Calculated properties

r2SCAN gives the silver zinc chromium selenide Ag3ZnCr8Se16 in R3m a mean atoms-in-molecules (AIM) charge on Ag of 0.37 e, a mean atoms-in-molecules (AIM) charge on Zn of 0.84 e, a mean atoms-in-molecules (AIM) charge on Cr of 1.25 e and a mean atoms-in-molecules (AIM) charge on Se of -0.75 e.

r2SCAN gives the barium silver aluminum silicide Ba2AgAl4Si3 in P-4m2 an interband contribution to ε_2 at 0.5 eV of 64, an interband contribution to ε_2 at 0.75 eV of 34, an interband contribution to ε_2 at 1 eV of 28, an interband contribution to ε_2 at 1.25 eV of 23, an interband contribution to ε_2 at 1.5 eV of 25 and an interband contribution to ε_2 at 2 eV of 20.

r2SCAN gives Sr4PdGa3 intermetallic in Pmm2 a ΔE_f of -0.53 eV atom⁻¹.

r²SCAN+rVV10 gives the potassium thallium neptunium telluride K3TlNp2Te6 in C2/m a mean Bader atomic volume of potassium of 22.8 Å^3, a mean Bader atomic volume of thallium of 30.2 Å^3, a mean Bader atomic volume of neptunium of 23.2 Å^3 and a mean Bader atomic volume of tellurium of 49.5 Å^3.

r2SCAN predicts that Mg8AgIn2 intermetallic in P4/mmm has a shear modulus μ of 23.2 GPa, a modulus of elasticity of 59.3 GPa, a Poisson ratio (ν) of 0.28, a mass per unit volume of 3.59 g/cm^3, a modulus of hydrostatic compression of 45.2 GPa and a universal anisotropy index A^U of 0.34.

r2SCAN gives Sc4GeSiC2 in P-6m2 a resistivity–mean free path product along the worst axis of 539 ×10⁻¹⁶ Ω m².

r2SCAN predicts that Pb2RaBrF5 in P4/nmm has a VB1–VB2 splitting of 0.00 eV.

r2SCAN predicts that Ni2HfGe in Cmcm has an interband contribution to ε_2 at 3 eV of 14 and an interband contribution to ε_2 at 5 eV of 8.5.